ZrTiSiGe (P2₁/m, No. 11) / PET-MAD-S 1.6 (machine-learned potential) / lowest ω_opt(Γ) (< 0 if imaginary) 116.9 cm⁻¹
ZnSiN₂ (R3m, No. 160) / PET-OMAD-S (machine-learned potential) / lowest ω_opt(Γ) (< 0 if imaginary) 173.0 cm⁻¹
WMo₆ (C2/m, No. 12) / EAM (force field) / lowest ω_opt(Γ) (< 0 if imaginary) 146.3 cm⁻¹
AuInSn (C2/m, No. 12) / DFT-PBE / lowest ω_opt(Γ) (< 0 if imaginary) 23.40 cm⁻¹
Ni2ZnGa (P4/mmm) / DFT-PBEsol / lowest ω_opt(Γ) (< 0 if imaginary) 165.7 cm⁻¹
NiAgCu2 (P4mm) / DFT-PBEsol / lowest ω_opt(Γ) (< 0 if imaginary) 116.0 cm⁻¹
In₄AlAs₂Sb₃ (Cm, No. 8) / DFT-PBEsol / lowest ω_opt(Γ) (< 0 if imaginary) 36.22 cm⁻¹
TiTaAl2 (Pmmm) / MACE-MPA-0 (machine-learned potential) / lowest ω_opt(Γ) (< 0 if imaginary) 86.49 cm⁻¹
MoGeSi (Pmn2₁, No. 31) / MACE-MPA-0 (machine-learned potential) / lowest ω_opt(Γ) (< 0 if imaginary) 115.5 cm⁻¹
Mg₁₀CdPb (P6̄2m, No. 189) / DFT-PBEsol / lowest ω_opt(Γ) (< 0 if imaginary) 50.85 cm⁻¹
GdEuO₂ (R3m, No. 160) / MACE-MPA-0 (machine-learned potential) / lowest ω_opt(Γ) (< 0 if imaginary) 68.58 cm⁻¹
In3Ga2PAs4 (R3m) / PET-OMat-S (machine-learned potential) / lowest ω_opt(Γ) (< 0 if imaginary) 32.08 cm⁻¹